First-principles data

compound	symmetry	theory	remark	bulk modulus B$_0$ [GPa]
Nb5Mo	Cmmm	PBEsol	-	196
ScTiB$_4$	P6/mmm	PBEsol	-	230
LiCd2InTeSe3	Cm	PET-MAD-S 1.6+D3(BJ) (machine-learned potential)	-	39
Ir$_3$Ni	R$\bar{3}$m	r2SCAN	doubtful	326
Sc$_2$TiAl	Fm$\bar{3}$m	r2SCAN	doubtful	72
In$_4$AlAsP$_4$	R3m	PBEsol	-	68
Mn$_2$Pt$_3$	I4/mmm	PET-OMat-S (machine-learned potential)	not the ground state	160
Mo$_3$In	P4/mmm	PBEsol	-	185